Computed values

| Compound | Symmetry | System | Theory | Remark | Result |
|---|---|---|---|---|---|
| monoclinic HfO2 | P21/c | Zr on Hf's site next to a vacancy of O, on the O site with 4 Hf neighbours at a mean 2.20 Å, net spin 1 μB at charge +1 and 0 μB at charge 0, in a metastable form at charge +1 | DD-r²SCAN | - | mass-weighted displacement ΔQ between the charge states (+1/0) 2.76 amu^½ Å; largest displacement of an atom between the charge states (+1/0) 0.10 Å |
| wurtzite GaN | P6₃mc | N antisite on the Ga site, spin magnetic moments of 1 and 0 μB in charge states +3 and +2, respectively | HISS | - | mass-weighted displacement ΔQ between the charge states (+3/+2) 1.93 amu^½ Å; largest displacement of an atom between the charge states (+3/+2) 0.15 Å |
| α-quartz SiO2 | P3221 | B on Si's site, net spin 2 μB at charge +1 and 1 μB at charge 0, in a metastable form at charge +1 | DD-r²SCAN | the same atoms are lower as another defect | mass-weighted displacement ΔQ between the charge states (+1/0) 4.15 amu^½ Å; largest displacement of an atom between the charge states (+1/0) 0.57 Å |
| 4H-SiC | - | Si self-interstitial, M_tot = 0 μ_B at q = +4, M_tot = 1 μ_B at q = +3, metastable state at q = +4 | DD-r²SCAN | one charge is never the lowest (negative U); an unsure charge correction | mass-weighted displacement ΔQ between the charge states (+4/+3) 1.06 amu^½ Å; largest displacement of an atom between the charge states (+4/+3) 0.12 Å |
| beta-Si₃N₄ | P6₃/m | Si antisite on the N site, 3-fold Si-coordinated N site, mean distance 1.73 Å, total magnetic moment 1 μB for q = 0 and 0 μB for q = -1, metastable configuration for q = -1 | HISS | one charge is never the lowest (negative U) | mass-weighted displacement ΔQ between the charge states (0/-1) 0.92 amu^½ Å; largest displacement of an atom between the charge states (0/-1) 0.13 Å |
| diamond cubic Si | - | substitutional Te atom adjacent to a substitutional Au atom, spin magnetic moments of 1 and 0 μB in charge states 0 and -1, respectively | r²SCAN | - | mass-weighted displacement ΔQ between the charge states (0/-1) 2.23 amu^½ Å; largest displacement of an atom between the charge states (0/-1) 0.11 Å |
| wurtzite AlN | P6₃mc | N vacancy, spin magnetic moments of 0 and 1 μB in charge states +1 and 0, respectively | HISS | - | mass-weighted displacement ΔQ between the charge states (+1/0) 1.78 amu^½ Å; largest displacement of an atom between the charge states (+1/0) 0.14 Å |
| monoclinic Ga₂O₃ | - | C interstitial defect, M_tot = 1 μ_B at q = +3, M_tot = 0 μ_B at q = +2, metastable state at q = +2 | HSE06 | one charge is never the lowest (negative U) | mass-weighted displacement ΔQ between the charge states (+3/+2) 5.39 amu^½ Å; largest displacement of an atom between the charge states (+3/+2) 0.63 Å |
| near-interface O vacancy in the nitrided SiO₂/4H-SiC system on the polar (0001) and (000-1) faces | - | nitrided SiO₂/4H-SiC(0001) interface 1 (Si face), 0.9 Å into the a-SiO₂, site coordinated by 2 Si | HSE06 | one site in one model; this method missed its lab check; includes rebonding | mass-weighted displacement ΔQ between the charge states (+2/0) 7.3 amu^½ Å |
| monoclinic InGaZnO₄ | P2/m | Rh incorporated on the Ga sublattice, cation-ordered structure, total magnetic moment 1 μB for q = +1 and 2 μB for q = 0 | HSE06 | - | mass-weighted displacement ΔQ between the charge states (+1/0) 2.74 amu^½ Å; largest displacement of an atom between the charge states (+1/0) 0.27 Å |
| zinc-blende SiGe | F-43m | Fe incorporated on the Si sublattice, ordered-alloy cell, N↑ − N↓ equivalent to 4 μB with defect charge 0 and 5 μB with defect charge -1 | HISS | the spin is unsure | mass-weighted displacement ΔQ between the charge states (0/-1) 1.34 amu^½ Å; largest displacement of an atom between the charge states (0/-1) 0.07 Å |
| monoclinic ZrO₂ | P2₁/c | Te incorporated on the O sublattice, O site in a shell of 4 Zr, mean radius 2.21 Å, charge states +6 and +5 with net moments of 0 μB and 1 μB respectively | HSE06 | it has rearranged away from the named sites; one charge is never the lowest (negative U); an unsure charge correction | mass-weighted displacement ΔQ between the charge states (+6/+5) 5.90 amu^½ Å; largest displacement of an atom between the charge states (+6/+5) 1.04 Å |
| zinc on the hafnium site near the interface of a-HfO₂ on a-InGaZn₄O₇ | - | 1.0 Å from interface 1 in a-HfO₂, coordinated by 5 O | HSE06 | one site in one model; this method missed its lab check; includes rebonding | mass-weighted displacement ΔQ between the charge states (+2/0) 15.1 amu^½ Å |
| zinc-blende InP | F-43m | Li on In's site, net spin 1 μB at charge -1 and 0 μB at charge -2 | DD-r²SCAN | - | mass-weighted displacement ΔQ between the charge states (-1/-2) 2.36 amu^½ Å; largest displacement of an atom between the charge states (-1/-2) 0.16 Å |
| α-Ge | - | substitutional Co atom, spin magnetic moments of 2 and 3 μB in charge states -1 and -2, respectively | DD-r²SCAN | depends on the cell's size; this level is far from its measurements | mass-weighted displacement ΔQ between the charge states (-1/-2) 1.13 amu^½ Å; largest displacement of an atom between the charge states (-1/-2) 0.04 Å |
| H interstitial near the amorphous HfO₂/amorphous InGaZnO₄ interface | - | host a-InGaZnO₄, depth from interface 1: 1.0 Å, bonded neighbors: 1 O at q = +1, 1 In and 1 Zn at q = -1 | HSE06 | one site in one model; one charge is only metastable; the glass itself may hold the carrier; this method missed its lab check; includes rebonding | mass-weighted displacement ΔQ between the charge states (+1/-1) 13.4 amu^½ Å |
| monoclinic HfZrO₄ | Pc | Ga incorporated on the Hf sublattice, spin magnetic moments of 0 and 1 μB in charge states -1 and -2, respectively | HISS | one charge is never the lowest (negative U) | mass-weighted displacement ΔQ between the charge states (-1/-2) 3.71 amu^½ Å; largest displacement of an atom between the charge states (-1/-2) 0.50 Å |
| alpha-Al2O3 | R-3c | Cr on Al's site, net spin 3 μB at charge 0 and 4 μB at charge -1 | DD-r²SCAN | - | mass-weighted displacement ΔQ between the charge states (0/-1) 1.68 amu^½ Å; largest displacement of an atom between the charge states (0/-1) 0.16 Å |
| a-SiO₂/a-InGaZnO₄ interface with a nearby oxygen vacancy | - | d = 6.4 Å from interface 1 into a-InGaZnO₄, first shell 1 Ga / 1 In / 1 Zn | HSE06 | one site in one model; one charge is only metastable; the glass itself may hold the carrier; a nearby site is lower; a lower state of another sort isn't counted; a lower structure may be missing; this method missed its lab check; includes rebonding | mass-weighted displacement ΔQ between the charge states (+2/0) 19.5 amu^½ Å |
| zinc-blende GaAs | - | Ga vacancy, spin magnetic moments of 2 and 1 μB in charge states -1 and -2, respectively | HISS | - | mass-weighted displacement ΔQ between the charge states (-1/-2) 3.84 amu^½ Å; largest displacement of an atom between the charge states (-1/-2) 0.31 Å |
| interstitial H near the interface of SiO2 on Si(110) | - | 0.0 Å into the Si from interface 2, bonded to 1 O at charge +1, bonded to 1 Si at charge -1 | HSE06 | one site in one model; its depth differs with its charge; this method missed its lab check; includes rebonding | mass-weighted displacement ΔQ between the charge states (+1/-1) 5.9 amu^½ Å |
| a-Al₂O₃/a-InGa₃Zn₂O₈ interface with a nearby oxygen vacancy | - | interface 1, depth 4.0 Å into a-InGa₃Zn₂O₈, CN(Ga) = 2, CN(In) = 1 | HSE06 | one site in one model; the glass itself may hold the carrier; a nearby site is lower; a lower state of another sort isn't counted; not converged with the cell's size; a lower structure may be missing; this method missed its lab check; includes rebonding | mass-weighted displacement ΔQ between the charge states (+2/0) 14.8 amu^½ Å |
| bixbyite In₂O₃ | - | Cu incorporated on the In sublattice, 6-fold O-coordinated In site, mean distance 2.18 Å, total magnetic moment 2 μB for q = 0 and 1 μB for q = -1, metastable configuration for q = -1 | r²SCAN | one charge would lose its carrier to a band | mass-weighted displacement ΔQ between the charge states (0/-1) 2.38 amu^½ Å; largest displacement of an atom between the charge states (0/-1) 0.28 Å |